breithauptite (NiSb) [P63/mmc], +1.5% biaxial strain in the (0001) plane, other dimensions held | GGA-PBE | mean nearest-neighbour (NN) spacing: 2.620 Å | minimum first-shell distance around Sb: 2.660 Å | longest center-to-vertex distance in the Sb coordination polyhedron: 2.660 Å
Bi2Se3, sheet, +3.2% biaxial strain in its plane | GGA-PBEsol | mean nearest-neighbour (NN) spacing: 2.775 Å | thickness d from the bottommost to the topmost atom: 5.903 Å | minimum first-shell distance around Bi: 2.699 Å | longest center-to-vertex distance in the Bi coordination polyhedron: 3.182 Å
monoclinic Pb3S2Se [No. 12], +1.5% shear strain between [001] and [010] | GGA-PBE | mean nearest-neighbour (NN) spacing: 3.011 Å | minimum first-shell distance around Se: 3.068 Å | longest center-to-vertex distance in the Se coordination polyhedron: 3.112 Å
monoclinic Nb4Zr2C3 [No. 12], on the lattice of Nb4V2C3 | r²SCAN | mean nearest-neighbour (NN) spacing: 2.145 Å | Zr-site bond length averaged over the 3 nearest neighbours: 2.213 Å